ZnPt2Zr in P4/mmm; DFT-HSE06; bulk modulus: 186 GPa
ZnCd2HgSe4 in Cm; DFT-PBEsol; bulk modulus: 53 GPa
ordered Cd0.5Zn0.5Se0.25S0.75 in C2; DFT (LDA); bulk modulus: 72 GPa
LaCsO2 in R-3m; PET-MAD-S 1.6 (machine-learned potential); bulk modulus: 73 GPa
Pd2YZn in P4/mmm; PET-OMat-S (machine-learned potential); bulk modulus: 101 GPa
Al5CoRu4 in P4/mmm; DFT-PBEsol; bulk modulus: 213 GPa
YCuSnS3 in Ama2; PET-OMat-S (machine-learned potential); bulk modulus: 37 GPa
ordered KLi2As0.5Sb0.5 in Pmm2; DFT-PBEsol; bulk modulus: 19 GPa